Pb<sub>2</sub>SeTe (space group Pmma) was studied in GFN1-xTB (tight binding), where its enthalpy of mixing ΔH<sub>mix</sub> from the Cmcm end members PbTe and PbSe equals 39.52 meV atom⁻¹.